Relaxed structures from a DFT study of S on N's site at the perfect basal screw dislocation in AlN (P63mc)

They can include metastable forms and reference structures, such as a clean host or a free molecule. Learned potentials proposed many of the starting structures, and made any amorphous part.

The defect in the dipole's cell (Al288N287S, charge -1), relaxed in r2SCAN:
576
Lattice="16.2484 -14.9327 1.5532 16.1962 14.9327 -1.5536 0 0 12.4276" pbc="T T T"
N 22.728 7.186 -0.672
Al 10.137 7.739 -0.568
Al 20.934 7.772 -0.493
N 20.939 9.671 -0.461
N 20.928 4.733 -0.403
Al 11.941 5.27 -0.385
N 11.933 7.162 -0.425
N 17.322 7.185 -0.377
Al 15.528 7.768 -0.359
Al 11.939 10.233 -0.42
Al 17.326 10.256 -0.352
Al 20.913 2.834 -0.277
N 15.531 4.69 -0.291
Al 17.322 5.289 -0.315
N 15.533 9.662 -0.346
N 17.327 12.151 -0.276
N 11.923 2.183 -0.176
N 17.311 2.206 -0.163
Al 15.525 2.792 -0.157
Al 15.534 12.739 -0.237
Al 17.354 0.306 0.038
N 15.563 -0.293 0.088
Al 11.956 0.282 0.141
Al 15.568 -2.192 0.242
N 20.943 -0.281 0.173
N 3.778 2.196 0.192
Al 29.08 2.8 0.212
N 11.965 -2.8 0.342
N 10.199 -0.314 0.339
Al 20.971 -2.183 0.376
N 25.467 2.225 0.371
Al 10.179 -2.2 0.491
Al 22.637 0.453 0.541
Al 7.441 2.782 0.525
N 10.168 -5.266 0.613
N 7.438 4.676 0.591
Al 25.468 5.296 0.598
Al 22.75 -4.72 0.676
N 22.739 -2.83 0.674
Al 6.538 -4.676 0.92
N 23.681 4.737 0.945
Al 23.648 7.774 0.852
N 26.399 -5.306 0.986
N 6.524 -2.775 0.955
Al 23.704 2.858 0.987
Al 9.225 5.259 0.964
N 9.216 7.154 0.964
Al 26.409 -2.209 1.13
Al 20.015 5.305 1.147
N 20.016 7.198 1.076
Al 12.832 7.761 1.137
N 12.839 9.652 1.141
Al 20.025 10.256 1.108
N 28.196 -2.807 1.242
Al 4.734 -2.204 1.173
N 9.177 2.178 1.233
N 12.839 4.681 1.194
N 18.22 4.709 1.245
Al 14.629 5.281 1.245
N 14.626 7.176 1.194
Al 18.222 7.776 1.168
N 18.229 9.671 1.19
Al 14.629 10.25 1.21
Al 6.483 0.318 1.307
N 19.976 2.217 1.31
N 14.633 12.145 1.299
Al 18.229 12.739 1.284
N 4.724 -0.306 1.38
N 26.474 -0.319 1.375
N 14.613 2.194 1.409
Al 12.829 2.787 1.363
Al 18.2 2.81 1.368
N 31.792 -0.296 1.478
Al 1.129 0.3 1.482
Al 28.227 0.294 1.486
N 18.216 -0.292 1.635
Al 14.64 0.293 1.618
Al 19.982 0.323 1.633
N 14.672 -12.733 1.694
Al 18.245 -12.138 1.71
N 12.865 -0.306 1.707
N 18.258 -10.241 1.846
N 14.66 -2.79 1.811
Al 18.249 -2.193 1.812
N 28.177 2.198 1.756
Al 4.684 2.801 1.787
N 12.884 -10.237 1.925
Al 14.673 -9.65 1.86
Al 20.048 -9.647 1.935
N 14.664 -7.754 1.914
Al 18.256 -7.164 1.931
N 18.257 -5.272 1.912
Al 14.664 -4.684 1.904
N 20.038 -2.784 1.919
Al 12.869 -2.202 1.866
Al 9.223 0.263 1.888
N 6.438 2.169 1.946
Al 26.4 2.81 1.93
N 20.048 -7.758 2.022
Al 12.869 -7.165 1.985
N 12.87 -5.273 1.99
Al 20.051 -4.679 1.992
N 9.24 -2.778 2.09
N 23.734 -0.315 2.054
N 26.391 4.7 2.112
Al 6.505 5.262 2.136
N 9.251 -7.74 2.162
N 23.682 -5.287 2.245
Al 9.253 -4.679 2.183
Al 23.68 -2.2 2.228
Al 23.672 -7.183 2.262
N 7.459 -5.256 2.449
N 22.721 7.205 2.427
Al 25.473 -4.691 2.514
Al 7.457 -2.195 2.498
Al 22.723 5.314 2.49
Al 10.129 7.758 2.534
N 25.462 -2.795 2.628
N 22.651 2.159 2.583
N 10.153 4.671 2.561
Al 20.927 7.785 2.609
N 20.937 9.679 2.643
N 3.823 -2.781 2.727
N 7.505 -0.3 2.712
N 20.928 4.723 2.696
Al 11.937 5.276 2.723
N 11.925 7.17 2.681
N 17.317 7.19 2.728
Al 15.524 7.771 2.747
Al 11.927 10.244 2.688
Al 29.086 -2.198 2.83
Al 10.149 2.786 2.776
Al 20.894 2.82 2.812
N 15.521 4.694 2.812
Al 17.311 5.296 2.787
N 15.533 9.664 2.758
Al 17.325 10.257 2.753
N 17.327 12.152 2.828
Al 25.426 0.276 2.908
N 11.923 2.183 2.933
N 17.281 2.207 2.934
Al 15.503 2.797 2.946
Al 15.535 12.74 2.867
N 2.035 -0.296 3.005
N 29.107 -0.304 3.019
Al 3.814 0.305 2.984
Al 17.287 0.308 3.141
Al 30.882 0.296 3.053
N 17.351 -12.735 3.243
N 15.518 -0.3 3.19
N 20.913 -0.291 3.215
Al 11.956 0.282 3.25
Al 15.563 -12.14 3.264
N 3.779 2.195 3.299
Al 29.067 2.792 3.326
N 15.568 -10.243 3.401
Al 17.358 -9.65 3.408
N 17.338 -2.793 3.367
Al 15.551 -2.197 3.351
N 10.199 -0.314 3.448
Al 22.683 0.322 3.404
N 25.389 2.203 3.437
N 20.957 -10.236 3.489
Al 11.98 -9.646 3.505
N 17.354 -7.757 3.475
N 11.962 -7.749 3.546
Al 15.561 -7.167 3.469
N 15.558 -5.274 3.462
Al 17.353 -4.684 3.455
N 11.966 -2.8 3.451
Al 20.939 -2.197 3.484
Al 20.96 -7.174 3.591
N 20.965 -5.283 3.56
Al 11.966 -4.691 3.552
Al 10.179 -2.199 3.599
Al 7.442 2.779 3.632
Al 10.165 -7.161 3.702
N 10.168 -5.264 3.723
N 7.439 4.672 3.697
Al 25.453 5.285 3.701
N 22.752 -7.775 3.784
Al 22.753 -4.672 3.766
N 22.728 -2.776 3.757
Al 6.538 -4.673 4.029
Al 23.631 2.847 4.007
N 23.661 4.731 4.004
Al 23.643 7.767 3.965
N 26.382 -5.279 4.082
N 6.525 -2.773 4.064
Al 9.222 5.261 4.067
N 9.21 7.157 4.065
Al 26.383 -2.179 4.243
Al 19.999 5.317 4.24
N 20.011 7.207 4.172
Al 12.833 7.763 4.241
N 12.842 9.653 4.239
Al 20.025 10.254 4.217
Al 4.734 -2.204 4.281
N 9.177 2.176 4.341
N 12.84 4.681 4.299
N 18.206 4.714 4.343
N 14.627 7.177 4.301
Al 18.218 7.78 4.274
N 18.227 9.673 4.297
Al 14.63 10.252 4.314
N 28.176 -2.796 4.35
Al 6.485 0.316 4.415
N 19.933 2.22 4.38
Al 14.629 5.282 4.355
N 14.637 12.145 4.401
Al 18.229 12.738 4.39
N 4.725 -0.306 4.487
N 26.387 -0.298 4.451
N 14.615 2.195 4.523
Al 12.83 2.787 4.473
Al 18.17 2.816 4.46
N 31.796 -0.296 4.575
Al 1.13 0.3 4.585
Al 28.156 0.29 4.585
N 18.156 -0.299 4.701
Al 14.638 0.293 4.737
Al 19.91 0.322 4.655
N 14.662 -12.735 4.803
Al 18.247 -12.137 4.818
N 12.864 -0.307 4.821
N 14.657 -2.791 4.925
Al 18.238 -2.197 4.912
N 28.136 2.196 4.857
Al 4.685 2.8 4.894
N 12.877 -10.244 5.035
N 18.259 -10.24 4.955
Al 14.667 -9.653 4.97
Al 20.05 -9.645 5.042
N 14.661 -7.757 5.024
Al 18.252 -7.17 5.039
N 18.247 -5.282 5.02
Al 14.661 -4.686 5.015
N 20.014 -2.827 5.007
Al 12.867 -2.202 4.977
Al 9.224 0.263 4.997
Al 26.335 2.767 5.026
N 20.048 -7.754 5.129
Al 12.865 -7.17 5.096
N 12.868 -5.277 5.1
Al 20.045 -4.7 5.092
N 23.665 -0.27 5.065
N 6.438 2.168 5.053
N 9.24 -2.78 5.199
N 26.363 4.671 5.215
Al 6.505 5.261 5.239
N 9.246 -7.747 5.268
N 23.674 -5.27 5.34
Al 9.251 -4.681 5.293
Al 23.647 -2.154 5.346
Al 23.667 -7.17 5.363
N 22.586 2.346 5.54
N 22.721 7.176 5.533
N 7.457 -5.261 5.558
Al 25.464 -4.671 5.621
Al 7.458 -2.196 5.607
Al 22.714 5.262 5.594
Al 10.135 7.748 5.629
N 25.443 -2.77 5.745
N 10.154 4.67 5.665
Al 20.929 7.767 5.716
N 20.937 9.668 5.749
N 3.823 -2.783 5.835
N 7.506 -0.301 5.82
N 20.887 4.763 5.795
Al 11.941 5.272 5.829
N 11.931 7.164 5.786
N 17.321 7.19 5.836
Al 11.936 10.241 5.788
Al 29.09 -2.192 5.928
Al 10.15 2.786 5.882
Al 20.84 2.881 5.869
N 15.526 4.691 5.919
Al 17.316 5.295 5.899
Al 15.527 7.77 5.854
N 15.533 9.663 5.863
Al 17.326 10.257 5.861
N 17.328 12.152 5.935
N 11.925 2.183 6.043
Al 15.535 12.74 5.97
N 2.035 -0.296 6.11
N 29.12 -0.298 6.089
Al 3.814 0.305 6.091
Al 25.347 0.253 6.08
Al 30.886 0.299 6.142
N 17.3 2.207 6.051
Al 15.516 2.793 6.059
N 20.735 -0.356 6.16
Al 22.423 0.501 6.212
N 17.349 -12.735 6.349
N 15.537 -0.296 6.307
Al 17.32 0.303 6.262
Al 15.56 -12.14 6.369
Al 11.958 0.282 6.362
N 3.779 2.195 6.406
Al 29.051 2.796 6.418
N 15.567 -10.244 6.507
Al 17.357 -9.65 6.517
N 17.345 -2.783 6.483
Al 15.557 -2.193 6.462
N 20.957 -10.238 6.594
Al 11.955 -9.661 6.61
N 17.353 -7.758 6.586
Al 15.56 -7.166 6.577
N 15.561 -5.272 6.57
Al 17.356 -4.678 6.564
N 11.965 -2.801 6.561
Al 20.926 -2.201 6.556
N 10.201 -0.315 6.558
N 25.358 2.172 6.567
N 11.953 -7.76 6.653
Al 20.96 -7.17 6.7
N 20.964 -5.277 6.671
Al 11.962 -4.694 6.66
Al 10.179 -2.2 6.709
Al 7.442 2.781 6.738
Al 10.156 -7.172 6.812
N 10.165 -5.271 6.831
N 7.438 4.675 6.804
Al 25.424 5.254 6.809
N 22.751 -7.778 6.883
Al 22.754 -4.658 6.866
N 22.726 -2.758 6.877
Al 6.536 -4.679 7.138
Al 23.563 2.731 7.12
N 23.64 4.673 7.121
Al 23.638 7.748 7.07
N 26.397 -5.298 7.167
N 6.524 -2.777 7.171
Al 9.225 5.257 7.173
N 9.219 7.152 7.169
N 20.013 7.209 7.289
Al 12.837 7.756 7.347
N 12.846 9.645 7.345
Al 20.027 10.246 7.325
N 28.202 -2.805 7.45
Al 4.734 -2.205 7.389
Al 26.407 -2.18 7.358
N 9.177 2.178 7.447
N 12.845 4.677 7.406
Al 20.003 5.319 7.364
N 14.632 7.173 7.408
Al 18.221 7.779 7.384
N 18.227 9.672 7.405
Al 14.634 10.249 7.42
N 26.5 -0.302 7.528
Al 6.484 0.317 7.522
N 19.993 2.242 7.496
N 18.213 4.711 7.455
Al 14.635 5.278 7.463
N 14.645 12.143 7.508
Al 18.229 12.736 7.497
N 4.725 -0.307 7.595
N 14.624 2.194 7.635
Al 12.837 2.784 7.581
Al 18.208 2.809 7.577
N 31.795 -0.294 7.674
Al 1.131 0.3 7.689
Al 28.219 0.302 7.664
N 18.232 -0.28 7.83
Al 20.035 0.324 7.754
N 14.653 -12.732 7.903
Al 18.246 -12.138 7.924
N 12.874 -0.305 7.931
Al 14.654 0.294 7.85
N 14.662 -2.788 8.036
Al 18.26 -2.177 8.022
N 28.147 2.206 7.962
Al 4.685 2.802 8.001
N 12.87 -10.242 8.136
N 18.259 -10.242 8.062
Al 14.661 -9.652 8.073
Al 20.049 -9.648 8.147
N 14.659 -7.756 8.13
Al 18.256 -7.163 8.145
N 18.256 -5.272 8.126
Al 14.663 -4.684 8.122
N 20.039 -2.789 8.131
Al 12.871 -2.201 8.085
Al 9.223 0.264 8.104
Al 26.332 2.776 8.127
N 20.047 -7.76 8.233
Al 12.862 -7.174 8.199
N 12.869 -5.279 8.206
Al 20.051 -4.677 8.202
N 6.439 2.169 8.16
N 9.238 -2.783 8.306
N 26.362 4.678 8.321
Al 6.506 5.264 8.347
N 9.238 -7.766 8.375
N 23.69 -5.296 8.43
Al 9.247 -4.686 8.399
Al 23.673 -7.188 8.457
Al 23.751 -2.238 8.492
N 24.056 -0.478 8.488
N 22.73 7.156 8.647
N 7.454 -5.272 8.664
Al 25.499 -4.729 8.723
Al 7.457 -2.196 8.713
Al 22.578 0.507 8.653
Al 22.736 5.226 8.716
Al 10.143 7.727 8.743
N 10.155 4.672 8.774
Al 20.939 7.759 8.827
N 25.536 -2.872 8.859
N 3.823 -2.787 8.942
N 7.506 -0.301 8.927
N 22.672 2.378 8.87
N 20.905 4.748 8.914
Al 11.945 5.266 8.937
N 11.939 7.156 8.894
N 17.323 7.185 8.946
N 20.94 9.663 8.859
Al 11.946 10.228 8.896
Al 29.099 -2.199 9.03
Al 10.151 2.786 8.989
Al 20.892 2.857 9.029
N 15.533 4.689 9.03
Al 17.324 5.289 9.01
Al 15.53 7.766 8.962
N 15.534 9.661 8.972
Al 17.326 10.256 8.969
N 17.328 12.151 9.044
N 11.925 2.184 9.148
Al 15.536 12.739 9.08
N 2.033 -0.297 9.217
N 29.137 -0.3 9.199
Al 3.813 0.305 9.197
Al 25.552 0.253 9.175
Al 30.902 0.3 9.249
N 17.322 2.209 9.164
Al 15.532 2.791 9.168
N 15.569 -0.291 9.417
N 20.954 -0.283 9.354
Al 17.366 0.308 9.375
N 17.348 -12.735 9.453
Al 15.558 -12.138 9.469
Al 11.96 0.283 9.467
N 3.778 2.196 9.512
Al 29.065 2.8 9.519
N 15.567 -10.242 9.61
Al 17.357 -9.648 9.621
N 17.36 -2.774 9.591
Al 15.569 -2.19 9.569
N 20.958 -10.235 9.702
Al 11.954 -9.659 9.713
N 17.357 -7.754 9.692
Al 15.563 -7.164 9.681
N 15.568 -5.269 9.676
Al 17.362 -4.67 9.67
N 11.965 -2.801 9.666
Al 21 -2.171 9.661
N 10.202 -0.314 9.663
N 25.444 2.179 9.713
N 11.953 -7.758 9.759
Al 20.953 -7.181 9.805
N 20.953 -5.295 9.775
Al 11.962 -4.694 9.764
Al 10.179 -2.201 9.814
Al 7.441 2.782 9.845
Al 10.155 -7.175 9.911
N 10.165 -5.273 9.935
N 7.438 4.677 9.912
Al 25.446 5.273 9.922
N 22.754 -7.769 9.992
Al 22.749 -4.736 9.953
N 22.745 -2.871 9.967
Al 6.537 -4.68 10.243
Al 23.644 7.755 10.172
N 26.41 -5.325 10.293
N 6.524 -2.778 10.277
Al 23.662 2.751 10.344
N 23.676 4.691 10.281
Al 9.225 5.257 10.284
N 9.218 7.153 10.283
N 20.018 7.202 10.4
Al 20.027 10.249 10.43
Al 4.734 -2.206 10.494
Al 26.429 -2.219 10.453
N 12.845 4.677 10.516
Al 20.017 5.31 10.475
N 14.632 7.172 10.516
Al 12.838 7.754 10.457
Al 18.224 7.776 10.491
N 12.845 9.644 10.46
N 18.228 9.671 10.512
Al 14.634 10.248 10.53
N 28.219 -2.817 10.562
Al 6.482 0.318 10.628
N 9.177 2.178 10.553
N 20.017 2.224 10.633
N 18.226 4.704 10.569
Al 14.635 5.277 10.569
N 14.644 12.142 10.62
Al 18.229 12.736 10.606
N 4.723 -0.307 10.701
N 26.544 -0.333 10.697
N 14.624 2.194 10.736
Al 12.838 2.784 10.686
Al 18.228 2.8 10.693
N 31.795 -0.295 10.789
Al 1.131 0.299 10.799
Al 28.264 0.297 10.783
N 18.292 -0.275 10.95
Al 14.657 0.294 10.948
Al 20.117 0.325 10.912
N 14.663 -12.731 11.009
Al 18.245 -12.138 11.029
N 12.877 -0.305 11.033
N 14.664 -2.787 11.137
Al 18.281 -2.174 11.127
N 28.184 2.202 11.076
Al 4.684 2.801 11.108
N 12.875 -10.237 11.241
N 18.258 -10.242 11.167
Al 14.666 -9.649 11.177
N 14.662 -7.754 11.234
N 18.266 -5.263 11.232
Al 14.665 -4.682 11.226
N 20.071 -2.765 11.235
Al 12.872 -2.201 11.189
Al 9.222 0.264 11.208
Al 26.402 2.824 11.224
Al 20.048 -9.649 11.255
N 20.048 -7.761 11.343
Al 12.866 -7.169 11.301
Al 18.259 -7.158 11.251
N 12.871 -5.275 11.31
Al 20.064 -4.666 11.307
S 23.76 -0.261 11.272
N 6.438 2.17 11.266
N 9.238 -2.782 11.411
N 26.393 4.706 11.432
N 9.247 -7.754 11.484
Al 9.25 -4.684 11.503
Al 6.505 5.265 11.456
Al 23.674 -7.184 11.575
N 23.688 -5.278 11.558
Al 23.701 -2.467 11.555
N 7.457 -5.268 11.769
Al 25.51 -4.745 11.835
Al 7.457 -2.195 11.818
Al 22.737 5.281 11.821
N 10.153 4.672 11.882
N 25.51 -2.861 11.956
N 3.823 -2.786 12.048
N 7.504 -0.301 12.032
N 22.674 2.239 12.048
Al 29.1 -2.201 12.146
Al 10.149 2.786 12.095
N 2.032 -0.297 12.327
N 29.134 -0.302 12.335
Al 3.812 0.306 12.305
Al 25.662 0.353 12.284
Al 30.902 0.299 12.37
N 17.351 -12.736 12.561
Al 15.562 -12.138 12.578
N 15.568 -10.241 12.716
Al 17.359 -9.647 12.726
N 17.36 -2.778 12.686
N 20.958 -10.235 12.809
Al 11.98 -9.642 12.823
N 17.357 -7.753 12.795
Al 15.564 -7.163 12.787
N 15.567 -5.269 12.781
Al 17.362 -4.673 12.773
N 11.963 -7.747 12.867
Al 20.954 -7.176 12.912
N 20.958 -5.283 12.885
Al 11.965 -4.692 12.87
Al 10.164 -7.164 13.017
N 22.753 -7.769 13.102
